formula & system & functional & remark & mean energy of reaction for raising the coverage from 0.8 per nm² to this value [eV] \\
\hline
surface-hydroxylated hexagonal La$_2$O$_3$(0001) with a rearranged, OH-bearing structure, after replacement of 2.5 × 10¹⁴ OH/cm² with Cl & reaction OH(surface) + HCl(g) → Cl(surface) + H2O(g), surface unit cell of 1.20 nm² & rev-vdW-DF2//r2SCAN+rVV10 & not checked against measurements; a rebuilt layer, which a real surface needn't reach & -0.97 \\